DFT results

When Ga on Si's site next to interstitial Fe in diamond cubic Si (space group Fd-3m) (charge +1, spin 2, about Cs symmetry, nucleus: Si with 3 Si at 2.35 to 2.40 Å, 1 Ga at 2.49 Å and 1 Fe at 2.62 Å, 2.62 Å from the atom with the most spin, mean of 2 alike) is calculated with HSE06 (remark: the isotropic part lacks core polarization), the eigenvalue of A(²⁹Si) closest to zero is -6.14 MHz, the middle principal silicon-29 HFC value by magnitude is -6.95 MHz and the ²⁹Si HF tensor principal value A<sub>ii</sub> (largest in magnitude) is -15.7 MHz.
We ran r2SCAN+rVV10 on Al/1T-PtS<sub>2</sub> monolayer with one upper-face S monovacancy (one Al atom, no substrate) (where it lands from below) (remark: this method missed its lab check) and found that its out-of-plane position relative to the sheet centre plane is -2.32 Å.
We ran harmonic transition-state theory on RPBE//rev-vdW-DF2 on CH<sub>3</sub>C(CH<sub>3</sub>)NCCH* → CH<sub>3</sub>C(CH<sub>3</sub>)N* + CHC* on Co/Si-terminated CoSi(100) (remark: the barrier may be too low, as DFT didn't follow the whole path) and found that its log10 k<sub>fwd</sub> (s⁻¹) at 200 °C is 2.8, its log10 k<sub>fwd</sub> (s⁻¹) at 300 °C is 4.5, its log10 k<sub>fwd</sub> (s⁻¹) at 400 °C is 5.7, its lg(k<sub>rev</sub>/s⁻¹) at 300 °C, site-normalised, unit coverages is -1.0 and its log10 of the probability of reaction per surface impingement from the gas at 300 °C is -3.8.
We ran r2SCAN+rVV10 on AlN (wurtzite), Mg content 12.5% and Ge content 12.5% of cation sites (stress-free, one quasi-random Al36Mg6Ge6N48 cell) and found that its effective coordination number around N is 3.9 and its average bond length l<sub>av</sub> of N is 1.898 Å.
When a Pd<sub>Si</sub> center in β-silicon nitride (space group P6<sub>3</sub>/m) is calculated with HSE06, the d<sub>min</sub>(Pd–N), q = -2 is 2.03 Å, the Pd off-site displacement, q = -2 is 0.20 Å, the d<sub>min</sub>(Pd–N), q = -3 is 2.00 Å, the Pd off-site displacement, q = -3 is 0.45 Å, the d<sub>min</sub>(Pd–N), q = -4 is 2.03 Å and the Pd off-site displacement, q = -4 is 0.74 Å.
When the gas-phase dissociative ionization e⁻ + ZrF4(SMe2) → ZrF4 + Me2S⁺ + 2 e⁻ is calculated with ωB97M-V//ωB97X-D3(BJ) (remark: not checked against measurements), the thermochemical onset at 0 K is 9.28 eV.
We ran LDA on Mg-doped wurtzite ZnO with Mg on 16.7% of cation sites ((0001) film at +1% biaxial strain, one quasi-random Zn40Mg8O48 cell) (remark: not checked against measurements) and found that its a-axis lattice constant is 3.227 Å and its c is 5.082 Å.
When the reaction Pt(CO)<sub>2</sub>(PH<sub>3</sub>)⁺(g) → Pt(CO)(PH<sub>3</sub>)(g) + CO⁺(g) is calculated with ωB97M-V//ωB97X-D3(BJ) (remark: not checked against measurements), the dissociation energy (T = 0 K) is 7.55 eV.